At the PBE+D2 level, a free-standing 2D crystal of GeSb₂S₄ (remark: doubtful: it includes the strain energy of another functional's geometry) shows a formation energy of -0.22 eV per atom. According to SevenNet-l3i5 (machine-learned potential), ordered BaZr₀.₅Ti₀.₅Se₃ in Pmm2, no. 25 has a formation energy of -1.51 eV per atom.